Simulation summary

ScNi9Ge2 in P4/mmm, Sn substituting for Ge, 1 in 8; PET-OMat-S (machine-learned potential); substitution energy 0.54 eV
Sc4GaAlN2 (11-20) surface in P-6m2, no. 187, 8.0 Å thin film; HSE06; calculated band gap 0.00 eV
Mg3Cd2Zn3S8 in Pm, no. 6, neutral vacancy on the Mg sublattice (V_{Mg}) (site 1 of 3), 32-site supercell; r2SCAN+D4; net spin moment of the cell 1.999 μB; largest spin moment on one atom 0.364 μB
InAlS2 (010) surface in Ima2, no. 46, 13.5 Å thin film; HSE06; calculated band gap 1.67 eV
Ca2SnO4 (100) surface in Pbam, no. 55, 8.6 Å thin film; HSE06; surface energy 1.68 J/m2
KCuF3 in Pm-3m, neutral Cu vacancy, 40-atom cell; MS-PBEl; density of states within about 0.4 eV of the Fermi level 0.306 states/eV per atom
Ba3Au3Ag2 in Cmcm, (110) surface, 8.8 Å film; SG4; work function 2.25 eV
CaIrNi in C2/m, no. 12, neutral Ni-on-Ir antisite (Ni_{Ir}), 36-atom cell, chemical potentials of the pure elements; r2SCAN; formation energy 0.72 eV
YIr3AlB in P6_3/mmc, no. 194; PET-OMat-S (machine-learned potential); elastic Debye temperature 366.2 K
Zr3CoNi2Al3 (10-10) surface in P-62m, no. 189, 17.6 Å thin film; PBEsol; calculated band gap 0.00 eV
Sc2Zr3C4 in C2/m, no. 12; r2SCAN; density of states within about 0.2 eV of the Fermi level 0.382 states/eV per atom
TaW3SSe7 in Pm, neutral Se vacancy (site 2 of 7), 24-atom cell; HSE06; density of states within about 0.4 eV of the Fermi level 0.136 states/eV per atom
InGaTeS in Pm, no. 6; PET-OMAD-S+D3(BJ) (machine-learned potential); shear modulus (Hill average) 17.70 GPa; Young's modulus (Hill average) 45.56 GPa; highest zone-centre vibration of the computed cell 286.7 cm⁻¹; energy of mixing from Ga2TeS and In2TeS in the R3m structure 7.779 meV/atom; Poisson's ratio (Hill average) 0.287
RbCsAu4As2 in F222, no. 22; r2SCAN; lattice constant a 8.467 Å; lattice constant b 8.478 Å; lattice constant c 15.39 Å; density 6.951 g/cm³; mean distance to the nearest neighbour 2.792 Å; mean distance from As to its 4 nearest neighbours 2.438 Å
IrCu in C2/m, no. 12; r2SCAN; density of states within about 0.2 eV of the Fermi level 1.020 states/eV per atom
Mo3Ge2Si4 (110) surface in I4/mmm, no. 139, 9.1 Å thin film; r2SCAN; work function 4.20 eV
NbTi2SnS8 in C2, sheet, 3 layers; rVV10; work function 5.88 eV
Sc4PdZnAl2 in R-3m, no. 166, neutral Sc-on-Zn antisite (Sc_{Zn}), 32-atom cell, chemical potentials of the pure elements; r2SCAN+D3(BJ)-ATM; formation energy 1.19 eV
B3P2N in Cmcm; MGGAC; hole mass (harmonic mean over directions) 0.337 m_e
ZrCuAl in P31m, no. 157, neutral Cu-on-Al antisite (Cu_{Al}), 27-site supercell; PBEsol; density of states within about 0.4 eV of the Fermi level 0.571 states/eV per atom
CdSnO3 (010) surface in P2_1/m, no. 11, 9.8 Å thin film; HSEsol (remark: doubtful: it includes the strain energy of another functional's geometry); surface energy 1.21 J/m2
Zr3Pd2Al in P4/mmm, (110) surface, 8.5 Å film; PBEsol; mean distance to the nearest neighbour 2.799 Å; distance between the film's outermost nuclei 6.516 Å; shortest distance between two atoms 2.743 Å
Mn4CoTe6 in R-3, no. 148; PET-OMat-S (machine-learned potential); shear modulus (Hill average) 22.71 GPa; Young's modulus (Hill average) 55.68 GPa; elastic constant C11 61.26 GPa; elastic constant C12 15.64 GPa; elastic constant C13 24.72 GPa; elastic constant C33 52.40 GPa
Al3Ga5N4P4 in P1, no. 1; PBEsol+D3(BJ) (remark: doubtful: it includes the strain energy of another functional's geometry); energy of mixing from Ga2NP and Al2NP in the Cm structure 16.73 meV/atom
Cs3OsO4 in I4/mmm, no. 139; r2SCAN; spin polarisation near the Fermi level 98.28 %; largest spin moment on one atom 0.466 μB
MnHfAs2O8 in I-4m2, no. 119; mBEEF (remark: not the ground state); calculated widest gap near the Fermi level 2.173 eV; calculated gap between filled and empty levels 2.173 eV
V2Co2SiGe in P-4m2, no. 115; PBEsol (remark: doubtful); mean electronic relative permittivity 28.17; long-wavelength refractive index (mean over directions) 5.308
Mg2RhSn in P6_3/mmc, no. 194; r2SCAN; lattice constant a 4.526 Å; lattice constant c 8.659 Å
LaRu2NiGa4 in R-3m, (10-10) surface, 4.8 Å film; r2SCAN+rVV10; density of states within about 0.2 eV of the Fermi level 0.729 states/eV per atom
Y2CoNiB2N2 in P-4m2, neutral Co interstitial, 32-atom cell, from the pure elements; r2SCAN (remark: doubtful); formation energy 4.76 eV
Sr2Cu in C2/m, (010) surface, 8.6 Å film; vdW-DF3-opt2; work function 2.93 eV
ScIn5CN5 in P1, no. 1, far configuration; r2SCAN+rVV10 (remark: doubtful: the moment doesn't fit the electron count, so bands are partly filled on this k-mesh); net spin moment of the cell 1.89 μB; largest spin moment on one atom 0.601 μB